Calculated properties

compound, space group, method, result
C12H9BBr6MoN4O2, P-1, r2SCAN+rVV10, mean Bader basin volume (Mo) 12.7 Å³; mean Bader basin volume (B) 2.5 Å³; mean Bader basin volume (C) 9.5 Å³; mean Bader basin volume (O) 20.5 Å³; mean Bader basin volume (N) 11.0 Å³; mean Bader basin volume (H) 7.4 Å³
RbScGeS3, P21/m, r2SCAN+rVV10, mean Bader basin volume (Rb) 27.2 Å³; mean Bader basin volume (Sc) 10.0 Å³; mean Bader basin volume (Ge) 17.2 Å³; mean Bader basin volume (S) 30.9 Å³
IrSI, Pmmn, r2SCAN+rVV10, mean Bader basin volume (Ir) 16.9 Å³; mean Bader basin volume (S) 17.8 Å³; mean Bader basin volume (I) 39.8 Å³
CsRb2BP2, C2/c, r2SCAN+rVV10, mean Bader basin volume (Cs) 39.1 Å³; mean Bader basin volume (Rb) 30.0 Å³; mean Bader basin volume (B) 18.6 Å³; mean Bader basin volume (P) 40.1 Å³
Pb4TiO6, Cc, r²SCAN, mean Bader basin volume (Pb) 25.5 Å³; mean Bader basin volume (Ti) 8.5 Å³; mean Bader basin volume (O) 16.5 Å³
Rb2Sr(SeO3)2, R-3m, r²SCAN, mean Bader basin volume (Rb) 25.5 Å³; mean Bader basin volume (Sr) 17.0 Å³; mean Bader basin volume (Se) 17.2 Å³; mean Bader basin volume (O) 17.5 Å³
matlockite-type YOCl, -, r²SCAN, mean Bader basin volume (Y) 13.2 Å³; mean Bader basin volume (O) 12.3 Å³; mean Bader basin volume (Cl) 25.3 Å³
CaIrSn5, P4/mmm, r²SCAN, mean Bader basin volume (Ca) 14.2 Å³; mean Bader basin volume (Ir) 24.1 Å³; mean Bader basin volume (Sn) 26.4 Å³
NaPbYBr6, P-31c, r2SCAN+rVV10, mean Bader basin volume (Na) 9.2 Å³; mean Bader basin volume (Pb) 25.6 Å³; mean Bader basin volume (Y) 14.8 Å³; mean Bader basin volume (Br) 40.4 Å³
Rb2BaPa2S7, I4/mmm, r2SCAN+rVV10, mean Bader basin volume (Rb) 30.3 Å³; mean Bader basin volume (Ba) 28.5 Å³; mean Bader basin volume (Pa) 18.4 Å³; mean Bader basin volume (S) 33.7 Å³
Co6AlGe, P4/mmm, r²SCAN, mean Bader basin volume (Co) 12.2 Å³; mean Bader basin volume (Al) 5.7 Å³; mean Bader basin volume (Ge) 13.4 Å³
Y2ZrIn3, P4/mmm, r²SCAN, mean Bader basin volume (Y) 18.4 Å³; mean Bader basin volume (Zr) 19.4 Å³; mean Bader basin volume (In) 30.5 Å³
YbFe4Cm3O12, Pm, r2SCAN+U, mean Bader basin volume (Yb) 12.3 Å³; mean Bader basin volume (Fe) 7.3 Å³; mean Bader basin volume (Cm) 16.1 Å³; mean Bader basin volume (O) 11.9 Å³
K6V3Cl14, P3, r2SCAN+U+rVV10, mean Bader basin volume (K) 20.5 Å³; mean Bader basin volume (V) 11.3 Å³; mean Bader basin volume (Cl) 33.6 Å³
SrZrO3, R-3, r²SCAN, mean Bader basin volume (Sr) 17.0 Å³; mean Bader basin volume (Zr) 10.5 Å³; mean Bader basin volume (O) 15.8 Å³
TaPdPt3, C2/c, r²SCAN, mean Bader basin volume (Ta) 12.0 Å³; mean Bader basin volume (Pd) 14.5 Å³; mean Bader basin volume (Pt) 16.9 Å³